First-principles data

HSE06 on r2SCAN geometries predicts that 3C-SiC (F-43m) with Sb on 6.25% of the C sites (3.0×10²¹ cm⁻³) (periodic array of neutral dopants, at the undoped r2SCAN lattice, no spin-orbit coupling) (remark: not checked against measurements) has a mean energy of the lowest Sb p level in the valence band (above the valence band edge) of -0.970 eV, a bottom of the lowest Sb p level in the valence band (above the valence band edge) of -1.01 eV, a top of the lowest Sb p level in the valence band (above the valence band edge) of -0.950 eV, a filling of the lowest Sb p level in the valence band of 100 % and a share on Sb of the lowest Sb p level in the valence band of 39 %.